DFT results

We ran r2SCAN+rVV10 on a Cl atom occupying a S lattice site (next to 1 Sn and 2 Ti) in a sheet of Hf<sub>2</sub>Ti<sub>2</sub>SnS<sub>10</sub> (1 in every 30 substituted) and found that its substitution energy is -1.01 eV.
When the rhombohedral InSnSb (11-20) surface (R3m) (6.3 Å thin film) is calculated with r2SCAN+SOC, the surface energy is 0.31 J/m².
We ran GGA-PBEsol on orthorhombic K<sub>2</sub>PdTe<sub>2</sub> (Immm) and found that its shear modulus (Hill average) is 10.18 GPa, its Young's modulus (Hill average) is 26.82 GPa, its Poisson's ratio (Hill average) is 0.317, its longitudinal speed of sound in a polycrystal is 2.875 km/s, its transverse speed of sound in a polycrystal is 1.490 km/s and its elastic Debye temperature is 156.7 K.
We ran HSE on the (11-20) surface of Ti4SnC2P (P-6m2) (6.3 Å film) and found that its work function is 3.68 eV.
We ran r²SCAN on a neutral Ti-on-Au antisite in TiPtAu (I4mm) (27-atom cell, from the pure elements) and found that its formation energy is 1.00 eV.
We ran r²SCAN on orthorhombic Sc<sub>2</sub>SiSe (Cmcm) and found that its density of states within about 0.2 eV of the Fermi level is 0.448 states/eV per atom.
We ran PET-OMAD-S (machine-learned potential) on Hf substituting for Sc in Sc2IrAl (Fm-3m) (1 in 16) and found that its substitution energy is 0.32 eV.
When tetragonal ordered W<sub>0.5</sub>Mo<sub>0.5</sub>GeSi (P4/mmm) is calculated with GGA-PBEsol, the formation energy is -0.32 eV per atom.